First-principles data

hexagonal lanthana, vacancy–yttrium complex (v<sub>O</sub>–Y<sub>La</sub>), charge -2, on the O site with 6 La at 2.73 Å by r²SCAN (remark: such values missed their lab check, which had only other elements) → initial-state La 3d core-level shift (CLS, binding-energy scale) from pristine bulk for one atom in the shell 4.3 Å from the defect center, higher in value of the shell's 2 site classes -0.33 eV, lanthanum 3d initial-state core-level shift (CLS) in binding energy with respect to the pristine crystal, for the one atom with the lower value among 2 inequivalent types 5.0 Å from the center of the defect -0.39 eV, initial-state La 3d core-level shift (CLS, binding-energy scale) from pristine bulk for one atom in the shell 5.0 Å from the defect center, higher in value of the shell's 2 site classes -0.32 eV